crystal	case	method	remark	excess energy over the rutile end members, 0.125 TiO2 + 0.875 GeO2 [meV per formula unit]
rutile TiO2 with 7 Ge for Ti in 8 formula units	one quasi-random cell, stress-free	DFT (PBEsol)	not checked against measurements	37.0